DFT results

compound & symmetry & case & functional & remark & CQ(⁶⁹Ga) [MHz] & N↑ − N↓ in the atom's Voronoi cell [electrons] \\
\hline
alpha-gallium nitride & - & Be interstitial defect neighboring substitutional P on the N site, charge +1, spin 1/2, about Cs symmetry, nucleus: Ga with 4 N at 1.93 to 1.97 Å, 3.88 Å from the atom with the most spin & r2SCAN on HSE06 geometries & this charge is never the stable one & 9.19 & 0.006 \\
β-Ga2O3 & C2/m & C on O's site next to Mg on Ga's site, charge +2, spin 1/2, on the O site with 3 Ga at a mean 1.91 Å and the Ga site with 6 O at a mean 2.00 Å, about C1 symmetry, nucleus: Ga with 4 O at 1.79 to 1.95 Å, 2.59 Å from the atom with the most spin & r2SCAN on HSE06 geometries & - & 38.0 & 0.018 \\